Computed values

[SevenNet-0 (machine-learned potential)] TiSiO4 in Cmmm: bulk modulus = 240 GPa
[r2SCAN+rVV10] InGaSe2 in P63mc, hexagonal: bulk modulus = 29 GPa